Calculations on monoclinic TbDyC4 [C2/m] with r2SCAN yield a formation enthalpy of -0.4 eV per atom.
With r2SCAN, we obtain for tetragonal Cs2MgCl4 [I4/mmm] (spin polarization neglected) a formation enthalpy of -2.3 eV per atom.
With r²SCAN+rVV10, we obtain for CaMg4Zn2 [P42/mnm] a formation enthalpy of -0.1 eV per atom.
Calculations on rhombohedral TaW7 [R-3m] with r2SCAN yield a formation enthalpy of -0.1 eV per atom.
Calculations on cubic Rh7Sb [Fm-3m] with r2SCAN yield a formation enthalpy of -0.1 eV per atom.
Calculations on monoclinic MgScAlO4 [C2/m] with r²SCAN+rVV10 yield a formation enthalpy of -3.4 eV per atom.
With r2SCAN, we obtain for LuRuB2 [Pnma] a formation enthalpy of -0.7 eV per atom.
With r2SCAN, we obtain for CrMnCoSi [F-43m] a formation enthalpy of -0.2 eV per atom.